Simulation summary

Calculations on rutile VO2 (at 4.5 GPa) with LDA yield a N(E) within ~0.2 eV of EF of 0.540 states/eV per atom, a spin polarisation near the Fermi level of 58.14 % and a largest local spin magnetic moment μ_spin of 1.003 μB.

With WC, we obtain for La4O in Pm-3m a N(E) within ~0.2 eV of EF of 1.225 states/eV per atom.